DFT results

Formula, Symmetry, Case, Theory, Remark, Calculated E_g [eV], experimental value
Y₂Ag₂MgGa₂, "P1, #1", "chemically ordered, Cm", hybrid DFT (HSE06), -, 0.00, -
platinum, -, -, vdW-DF-cx, -, 0.00, "band gap 0 eV (a metal, no gap)"
GeBiSbSe₄, -, nanosheet, hybrid DFT (HSE06), -, 0.39, -
In5GaSb6, P3m1, -, DFT (LDA), -, 0.00, -
Ba₂LaTaO₆, "C2/m, #12", "uniaxial ε_[100] = +1%, ε_⊥ = 0", MS-B86bl, -, 3.86, -
C₂₂H₁₄N₂, "P2₁/c, #14", -, DFT (LDA), -, 1.97, -
Ti₂Ni₂In, "P4/mbm, #127", -, TASK, -, 0.00, -
BaGe3Te4, Pm, +0.75% biaxial strain in the (100) plane, hybrid DFT (HSE06), -, 0.87, -
Ag₂AsOF₅, "Imm2, #44", -, hybrid DFT (HSE06), -, 3.31, -
TaCo, "Pm3̄m, #221", -, DFT (r2SCAN), not the ground state, 0.00, -
C3H9ClSn, P21/m, -, PBEsol+D3(BJ), -, 4.69, -
BaVAsO6, P312, -, DFT (PBEsol), -, 1.38, -